{"compound": "Pd2Ge", "space_group": "P31m", "system": "Li substituting for Pd (11-fold site), 1 in 18", "method": "SevenNet-0 (machine-learned potential)", "energy of substitution [eV]": -0.48}
{"compound": "Nb8Ge", "space_group": "#69", "system": "(100)-oriented surface, 9.2 Å slab", "method": "HSE06 hybrid DFT", "remark": "doubtful: it includes the strain energy of another functional's geometry", "E_surf [J m⁻²]": 2.22}
{"compound": "Sc6PtCu5", "space_group": "#65", "system": "(010)-oriented surface, 13.6 Å slab", "method": "r2SCAN meta-GGA", "avg. NN distance r_NN [Å]": 2.691, "film thickness t from the outermost nuclear positions [Å]": 11.61, "minimum atomic pair distance r_min [Å]": 2.638}
{"compound": "UB12", "space_group": "#225", "system": "(001)-oriented surface, 11.1 Å slab", "method": "r2SCAN meta-GGA", "E_surf [J m⁻²]": 4.06}
{"compound": "ZnO", "space_group": "#87", "method": "SevenNet-0 (machine-learned potential)", "formation energy per atom [eV per atom]": -1.39, "measured": "ZnO (zincite, P63mc): formation enthalpy = -348.28 kJ/mol (298 K)"}
{"compound": "NbMo2N3", "space_group": "#182", "method": "PET-MAD-S 1.6 (machine-learned potential)", "cell volume per atom [A^3/atom]": 10.3}
{"compound": "TiMo7", "space_group": "#166", "system": "neutral Mo-on-Ti antisite (MoTi), 32-atom host supercell, Ti-rich regime", "method": "GGA-PBEsol", "formation energy E_f [eV]": 0.63}
{"compound": "CoSn2", "space_group": "#140", "system": "Sn-site Pt (PtSn), 1 out of 16", "method": "v2-sregTM", "density of states within about 0.4 eV of the Fermi energy [states/eV per atom]": 0.648}
{"compound": "Sc2NiPtSe7", "space_group": "Imma", "method": "r2SCAN meta-GGA", "mean separation ⟨d⟩ between platinum and its 6 closest neighbors [Å]": 2.501}
{"compound": "Au3CuSn4", "space_group": "#164", "system": "Sn-site In (InSn) (site 1 of 4), 1 out of 24", "method": "SG4", "density of states within about 0.4 eV of the Fermi energy [states/eV per atom]": 0.355}
{"compound": "PtPdNi2", "system": "(11-20) thin film, ca. 8 Å thick, outermost palladium exchanged for cobalt", "method": "GGA-PBEsol", "avg. NN distance r_NN [Å]": 2.456, "geometric thickness (center to center of the outermost atoms) [Å]": 6.595, "nearest-neighbour distance from a substitution site to the rest of the slab [Å]": 2.431}
{"compound": "LuCuO3", "space_group": "Pnma", "system": "(100) surface, 6.1 Å film", "method": "HSE06 hybrid DFT", "ionization energy [eV]": 7.05}
{"compound": "RhSn2", "space_group": "Fm-3m", "system": "(111) surface, 10.9 Å film", "method": "GGA-PBEsol", "density of states within about 0.2 eV of the Fermi energy [states/eV per atom]": 0.593}
{"compound": "CdPbAsP", "space_group": "#9", "system": "(010)-oriented surface, 8.6 Å slab", "method": "r2SCANh", "calculated E_g (direct) [eV]": 1.068}
{"compound": "RhPdAs", "space_group": "#189", "system": "(10-10)-oriented surface, 16.7 Å slab", "method": "HSE06 hybrid DFT", "vacuum work function [eV]": 4.68}
{"compound": "Ta5Ga3", "space_group": "#140", "system": "(101)-oriented surface, 11.3 Å slab", "method": "HSE06 hybrid DFT", "density of states within about 0.2 eV of the Fermi energy [states/eV per atom]": 0.559}
{"compound": "HfAg3S4", "space_group": "#215", "system": "neutral Hf monovacancy (VHf), 32-atom cell, chemical potentials of the pure elements", "method": "vdW-DF2", "remark": "doubtful: it includes the strain energy of another functional's geometry", "formation energy E_f [eV]": 6.35}
{"compound": "La2Pd6Al", "space_group": "R-3m", "method": "HLE17", "density of states within about 0.2 eV of the Fermi energy [states/eV per atom]": 0.760}
{"compound": "HgTe", "space_group": "P3221", "method": "HSE06 hybrid DFT", "calculated widest band gap in the vicinity of the Fermi level [eV]": 1.291, "calculated occupied-unoccupied gap [eV]": 1.291, "measured": "HgTe (F-43m): band gap = 0.0 eV (300 K)"}
{"compound": "Rb2BaCd2Se3S", "space_group": "#8", "method": "PET-MAD-S 1.6 (machine-learned potential)", "bulk modulus [GPa]": 17}
{"compound": "Pt2SeS3", "space_group": "#164", "method": "rev-vdW-DF2", "density of states within about 0.4 eV of the Fermi energy [states/eV per atom]": 0.165, "enthalpy of mixing ΔH_mix from the P-3m1 end members PtSe2 and PtS2 [meV/atom]": 4.322}
{"compound": "Mg2ZrO4", "space_group": "#12", "method": "HISS+SOC", "calculated E_gap [eV]": 6.45}
{"compound": "Mn5Si3-type Y5Si3", "system": "Si-site Na (NaSi), 1 out of 12", "method": "r2SCAN+SOC", "density of states within about 0.4 eV of the Fermi energy [states/eV per atom]": 0.661}
{"compound": "Pt5AlSi", "space_group": "#123", "system": "neutral Si monovacancy (VSi), 28-site supercell", "method": "r2SCAN meta-GGA", "density of states within about 0.4 eV of the Fermi energy [states/eV per atom]": 0.604}
{"compound": "CrCoPt2", "space_group": "#139", "system": "(100)-oriented surface, 3.7 Å slab", "method": "GGA-PBEsol", "remark": "not the ground state", "vacuum work function [eV]": 5.26}
{"compound": "MgGa2GeO6", "space_group": "#15", "system": "(010)-oriented surface, 10.4 Å slab", "method": "HSE06 hybrid DFT", "ionization energy [eV]": 8.66}
{"compound": "Na2PbMnCl6", "space_group": "R3", "system": "neutral Mn-on-Cl antisite (site 2 of 2), 30-atom cell", "method": "GGA-PBEsol", "total magnetic moment per cell [Bohr magnetons]": 19, "largest atomic spin magnetic moment [Bohr magnetons]": 4.400}
{"compound": "Ca3LaY3Te8", "space_group": "#166", "system": "neutral Te-on-Ca antisite (TeCa), 30-site supercell", "method": "r2SCAN+D3(BJ)-ATM", "remark": "doubtful: the cell, or its vacuum, may be too small for this result", "density of states within about 0.4 eV of the Fermi energy [states/eV per atom]": 0.245}
{"compound": "Zr3Ni2PdAl3", "space_group": "#189", "method": "vdW-DF", "remark": "doubtful: it includes the strain energy of another functional's geometry", "formation energy per atom [eV per atom]": -0.66}
{"compound": "Ba5V5O14", "space_group": "#164", "method": "r2SCAN meta-GGA", "density of states within about 0.4 eV of the Fermi energy [states/eV per atom]": 0.263, "spin polarization around the Fermi energy [%]": 96.64, "largest atomic spin magnetic moment [Bohr magnetons]": 1.769}
{"compound": "CrCo2", "space_group": "#63", "system": "(001)-oriented surface, 7.8 Å slab", "method": "r2SCAN meta-GGA", "remark": "doubtful", "calculated E_gap [eV]": 0.00}
{"compound": "H2HgNCl", "space_group": "#51", "system": "free-standing 2D crystal, 2 monolayers", "method": "r2SCAN+D3(BJ)", "electron affinity (EA) [eV]": 6.23}